Simulation summary

Ir4ZrCaSi4 (P4/mmm), substitutional platinum on the iridium site, 1-in-12 replacement by rev-vdW-DF2 => near-Fermi-level density of states (DOS, window half-width ≈ 0.4 eV) 0.314 states/eV per atom
AgSrBaSb (F-43m), neutral barium-site vacancy, 32-atom supercell by HSE06 hybrid DFT (remark: doubtful: the k-mesh, or the interpolation on it, may be too coarse) => calculated maximum bandgap in the neighbourhood of the Fermi energy 0.382 eV